We ran GGA-PBEsol on Ba1 Hf1 O6 Sr1 Ti1 (P4/nmm, tetragonal) ((001) biaxial strain, ε = -1.5%) and found that its calculated Eg is 1.80 eV.
We ran GGA-PBEsol on BaCd2Se3 (Cmmm) (at 2 GPa) and found that its calculated Eg is 0.00 eV.
We ran r²SCAN on a sheet of In1 Sb1 Te3 (in-plane εxx = εyy = +1.5%) and found that its calculated Eg is 0.53 eV.
When O6 Sn1 Sr2 Ti1 (P4/mmm, tetragonal) (P4/mmm atomic arrangement with 33% mixed pairs) is calculated with GGA-PBEsol, the calculated Eg is 1.89 eV.
When Ge3 Si1 (P-6m2, hexagonal) ([0001] axis strained by +2%, remaining dimensions unchanged) is calculated with SCAN, the calculated Eg is 0.27 eV.
When a sheet of Se2 Sn1 is calculated with HSE, the calculated Eg is 1.41 eV.
When H2 Na1 O2 Rb1 (Pm, monoclinic) (uniaxial [001] strain of -1%) is calculated with HSE06@PBE, the calculated Eg is 4.35 eV.
When Ge1 Si2 (C2/c, monoclinic) is calculated with HSE, the calculated Eg is 1.01 eV.
When Cd5ZnS5Se (P3m1) (at 0.5 GPa) is calculated with HSE06@PBE, the calculated Eg is 1.56 eV.
When Nb1 S4 Sb1 (Cmmm, orthorhombic) is calculated with HSE, the calculated Eg is 0.00 eV.
We ran rVV10 on MgLa2TiO6 (P21/c) (+1% uniaxial strain along [100]) and found that its calculated Eg is 3.12 eV.
We ran r2SCANh on La2 Lu1 O6 Sc1 (Pm, monoclinic) (same cell size and shape as La2YLuO6) and found that its calculated Eg is 5.13 eV.
When O3 Sc1 Y1 (P3m1, trigonal) is calculated with GW (G0W0@PBE), the calculated Eg is 5.47 eV. In the lab, O3 Sc1 Y1 (phase not stated) shows a band gap of 5.8 eV (film, co-sputtered on Ge).
When Ge1 Si1 W1 Zr1 (Pmm2, orthorhombic) (same cell size and shape as WTiSiGe) is calculated with GGA-PBEsol, the calculated Eg is 0.00 eV.
We ran MS2 on Co3 Ta1 (R-3m, rhombohedral) and found that its calculated Eg is 0.00 eV.
We ran HSE06@PBE on O3 Pb1 Zr1 (I4/mcm, tetragonal) and found that its calculated Eg is 3.09 eV.